Computed values

| Formula | Symmetry | Method | Static εr |
|---|---|---|---|
| Mo2O6·H2O | R3 | r2SCAN+rVV10 | 12 |
| InS | Pnnm | DFT (r2SCAN) | 14 |
| K3BF6 | Fm-3m | DFT (r2SCAN) | 12 |
| K2S2 | P-62m | r2SCAN+rVV10 | 5 |